DFT results

r2SCAN+rVV10 run on a-SiO2 (4.1 OH/nm²), reaction O-H* + HfCpCl3 → O-HfCl3* + CpH (HfCpCl3 = trichloro(cyclopentadienyl)hafnium), 1.45 nm² supercell (remark: includes a surface proton's move; one patch of a glass that a learned potential made; the reference surface relaxed to a lower form; the slab has a lower form) finished: bond distance of the new Hf-O bond in the final state = 2.21 angstrom
r2SCAN+rVV10 run on hydroxylated m-HfO2(-111) with 2.3 terminal and 2.3 bridging OH groups per nm², reaction O-H* + Hf(OMe)4 → O-Hf(OMe)3* + MeOH (first ligand exchange), 1.31 nm² surface cell finished: product-state bond length of the newly formed Hf–O bond = 2.07 angstrom